DFT results

Formula; Case; Theory; Remark; Result
hydroxylated (0001) slab of hexagonal La2O3 (OH coverage: 10.0 nm⁻²); "Ta atom (in C8H24N4Ta; bonded to 4 N, and to 2 O of the surface) of the adsorbed product of the step O-H* + Ta(NMe2)5 → O-Ta(NMe2)4* + HNMe2, surface coverage 0.83 nm⁻²"; r2SCAN ΔSCF on r2SCAN+rVV10 geometries; "not checked against measurements; one of several forms of this termination; the surface is metastable, as it has a lower form; the product may have lower forms; a little less sure, as it converged slowly; less sure for a transition metal in a compound"; "chemical shift of the Ta 4f7/2 binding energy relative to Ta bonded to 5 N in gaseous Ta(NMe2)5 -1.00 eV; final-state (screening) part of the Ta 4f7/2 shift (relative to Ta bonded to 5 N in gaseous Ta(NMe2)5) -0.76 eV"
bare, distorted (100) surface of cubic TaN; "surface Ta atom (bonded to 5 N, and to C of the adsorbate; 0.6 Å below the adsorbate-free surface's top heavy atom; one of 2 alike) beside intact adsorbed CoCp2, surface coverage 0.65 nm⁻²"; RPBE ΔSCF on r2SCAN+rVV10 geometries; "its lab check passed, but had no case like this; the thin slab distorts; the surface is metastable, as it has a lower form; partly dissociated, with a bond stretched by over 18%; the slab is probably too thin, so it may be 0.4 eV off"; Ta 4f7/2 binding energy shift relative to the substrate peak -0.25 eV